Simulation summary

r²SCAN run on SrAg6In4 (P-6) finished: width of hyperbolic range = 0.00 eV, mean interband ε2 from 800 to 2500 nm = 48
r²SCAN+U run on CuMn2As2O8 (No. 2) finished: energy above hull = 0.0 meV/atom, density = 4.53 g/cm³
r²SCAN+rVV10 run on K3Ce2ScSe6 (C2/m) finished: electron mass (along b) = 1.1 m_e, electron mass (at 15° from [101]) = 1.1 m_e, electron mass (at 11° from [10−1]) = 1.3 m_e
r²SCAN run on RuNbTa14 (No. 65) finished: field gradient Vzz (Nb) = 4.45 ×10²¹ V/m², field gradient's asymmetry (Nb) = 0.86, quadrupole coupling size (Nb) = 34.5 MHz, highest NQR line (Nb) = 5.38 MHz, field gradient Vzz (Ru) = -1.71 ×10²¹ V/m², field gradient's asymmetry (Ru) = 0.64
r²SCAN run on ZrHfSrBaO6 (No. 216) finished: volume = 14 Å³ per atom
r²SCAN run on Ni6GeS2 (I4mm) finished: net moment = 0.0 μB per atom
r²SCAN run on Pt4MoTi5 (No. 123) finished: states at Fermi level with spin-orbit coupling = 0.97 per eV per atom
r²SCAN run on Pd3Te2 (No. 72) finished: width of hyperbolic range = 0.00 eV, mean interband ε2 from 800 to 2500 nm = 38